Simulation summary

HSE06 run on LaAsO4 (lanthanum orthoarsenate) (I41/amd) finished: ε(0) = 10.2